We ran r2SCAN+rVV10 on the band of the Si-Si stretch of SiH3 bonded to Si (mixed with the motion of the slab's own bonds; one mode per cell) at the reacting site after the step Si2H6(g) → SiH3* + SiH3* (at the two atoms of one dimer (bare Si and bare C)) on Si (001) (2×1 phase, H-capped elsewhere) (2.4 nm² supercell) (remark: the product may have lower forms) and found that its mean length of the stretching bonds is 2.343 Å and its Cartesian force constant between the bond's two atoms (along the bond) is 9.0 eV/Å². We ran r2SCAN-D4//ωB97X-D3(BJ) on the pre-reaction complex of the gas-phase protolysis Ti(NH₂)₂Br₂ + NH₃ → Ti(NH₂)₃Br + HBr (total electron spin 0) (remark: not checked against measurements) and found that its enthalpy at 298 K relative to the separated reactants is -58.3 kJ/mol. We ran r2SCAN on cubic InAs [F4̄3m, cubic] (under uniaxial strain perpendicular to (100), in-plane lattice parameters fixed) and found that its stiffness of the softest long-wavelength acoustic wave (at 30% tensile strain) is 4.8 GPa. We ran PBEsol on the band of the O-H stretch of OH bonded to Ga (one mode per cell) at the reacting site before the step O-HfCl3* + H2O → O-HfCl2(OH)* + HCl (earlier: HfCl4 binds at O-H and loses Cl as HCl) on a-InGaZnO₄ with 6.9 surface OH sites per nm² (1.2 nm² supercell) (remark: one small patch, and a learned potential made the glass; other bonds also changed, which the equation doesn't show) and found that its mean length of the stretching bonds is 0.973 Å. We ran r2SCAN+rVV10 on ZnEt2 adsorbed on AlN(0001), with three F for every four top Al atoms (molecular adsorbate, areal density 1.00 nm⁻²) (remark: the slab has an unscreened polarization field; at best metastable, as a reacted form is lower in r2SCAN+rVV10; a bond of the surface opens) and found that its shortest bond from adsorbate Zn to surface Al is 2.65 Å, its shortest bond from adsorbate C to surface Al is 2.19 Å, its shortest bond from adsorbate Zn to surface F is 2.08 Å, its largest change in Zn-C bond length on adsorption is 0.052 Å, its largest change in C-C bond length on adsorption is 0.032 Å and its largest change in C-H bond length on adsorption is 0.013 Å. When the second intermediate in the aqueous cleavage of the Si-Si bond of SiH(NH2)2-SiH3 (a cluster model of silicon-rich nitride) by HF (3 further explicit waters, etchant at 1 mol/L, associative path; at this point: adduct) is calculated with ωB97M-V/SMD//B3LYP-D4, the Si-Si Wiberg bond order (bond to the leaving group) is 0.95, the intrinsic atomic orbital charge on the central Si is 1.16 e, the intrinsic atomic orbital charge on the leaving Si is 0.34 e and the Si-F Wiberg bond order (new bond) is 0.46. When interstitial Ag in TiSi [Pnma] is calculated with RPBE on r2SCAN geometries (remark: not checked against measurements; it pushes an atom of Si off its site), the solution energy (against bulk Ag) is 4.92 eV. When a Mo substitutional on Al in α-Al₂O₃ (total spin moment of 2 μB in the +1 charge state and 3 μB in the 0 charge state) is calculated with DD-r2SCAN (remark: such barriers missed their lab check, and real ones can be far lower), the classical capture barrier from the configuration-coordinate curves (hole capture at charge 0) is 2.20 eV and the Marcus capture barrier (hole capture at charge 0) is 2.01 eV.